Computed values

* amorphous In-Ga oxide (In:Ga = 1:2), In atom (neighbours O at 2.11, 2.14 and 2.37 Å; nearest metal In at 3.15 Å; 2.69 Å from the defect) with the most spin in its sphere at an O vacancy holding one H (charge 0; as H on metal; the missing O was bonded to 2 In and 1 Ga; nearest metals Ga at 1.6 Å, In at 2.2 Å, In at 2.7 Å, Ga at 3.1 Å and Ga at 3.4 Å): HSE06 on r²SCAN geometries (remark: a learned potential made the glass; this form is never the stable one in HSE06) l = 0 component of the spin population in the atom's PAW augmentation sphere 0.309 electrons, p-electron spin moment of the atom within its PAW sphere 0.048 electrons, on-site d spin population (PAW sphere) -0.001 electrons
* InGaZnO₄ in the amorphous phase, Ga atom (bonded to 5 O; 3.94 Å from the defect) at an O vacancy holding one H (charge +1; as H on metal; the missing O was bonded to 2 In and 1 Ga; nearest metals Ga at 1.9 Å, In at 2.1 Å, In at 2.7 Å, In at 3.5 Å and In at 3.6 Å): HSE06 on r²SCAN geometries (remark: such values missed their lab check; a learned potential made the glass) ⁷¹Ga C_Q -13.9 MHz
* monoclinic HfO2 (P21/c), interstitial Fe, charge +3, spin 3/2, about Ci symmetry, nucleus: Hf with 7 O at 2.03 to 2.23 Å, 3.01 Å from the atom with the most spin, mean of 2 alike: DD-PBE0 on HSE06 geometries site spin magnetisation (Voronoi-cell integration) 0.001 electrons
* bare AlN(10-10), C atom (bonded to 2 H and C, and to N of the surface) of intact adsorbed C2H4, coverage 1.08 per nm²: r²SCAN ΔSCF on r²SCAN+rVV10 geometries (remark: not checked against measurements) C 1s core-electron binding energy shift (ΔCEBE) relative to C bound to 2 H and C in an isolated C₂H₄ molecule -0.78 eV, ΔBE_initial-state(C 1s) vs. C bonded to 2 H and C in C₂H₄(g) 0.93 eV, final-state contribution to the C 1s core-level shift relative to C bonded to 2 H and C in gas-phase C₂H₄ -1.71 eV